DFT results

We ran PBE on SnHfGe2O8 (I-4, tetragonal) (remark: doubtful) and found that its m_h* (harmonic average over directions) is 1.204 m0.

When Sn2GeSi9 (P31m, trigonal) is calculated with r2SCAN, the m_h* (harmonic average over directions) is 0.198 m0, the G_Hill is 56.52 GPa, the E_Hill is 137.7 GPa, the maximum zone-centre vibrational frequency of the computational cell is 471.1 cm^-1, the alloy formation enthalpy from the P3m1 parent compounds SnSi3 and GeSi3 is -2.488 meV per atom and the isotropic Poisson ratio (VRH) is 0.218.

When a sheet of GeAs is calculated with r2SCAN, the m_h* (harmonic average over directions) is 0.440 m0.

We ran PBEsol on ordered MgSi0.75Ge0.25N2 (P1, triclinic) and found that its m_h* (harmonic average over directions) is 1.553 m0 and its alloy formation enthalpy from the Pna21 parent compounds MgGeN2 and MgSiN2 is 3.448 meV per atom.

When a 2D sheet of PbF4 (I4/mmm, tetragonal) (3 layers) is calculated with PBE+D3 (remark: doubtful), the m_h* (harmonic average over directions) is 6.165 m0.

We ran r²SCAN+rVV10 on ordered Hf0.5Zr0.5Ge0.5Si0.5O4 (I-4, tetragonal) (remark: doubtful) and found that its m_h* (harmonic average over directions) is 1.496 m0.

When SnRb2Br4Cl2 (I4/mmm, tetragonal) is calculated with PBEsol (remark: doubtful), the m_h* (harmonic average over directions) is 0.999 m0.

We ran MS2 on ordered Ge0.5Sn0.25Si0.25O2 (P-1, triclinic) and found that its m_h* (harmonic average over directions) is 1.401 m0.

When ordered Sn0.5Ge0.5SSe (C2/m, monoclinic) is calculated with GLLB-SC, the m_h* (harmonic average over directions) is 0.497 m0.

We ran r²SCAN+D3(BJ) on Ga5InTe6 (Cm, monoclinic) and found that its m_h* (harmonic average over directions) is 0.428 m0.

We ran PBEsol on ordered SrHf0.25Ti0.25Zr0.5O3 (P4/m, tetragonal) (remark: doubtful) and found that its m_h* (harmonic average over directions) is 0.803 m0.

We ran PBEsol on CaMgH4 (I41md) and found that its m_h* (harmonic average over directions) is 1.210 m0 and its maximum zone-centre vibrational frequency of the computational cell is 1408 cm^-1.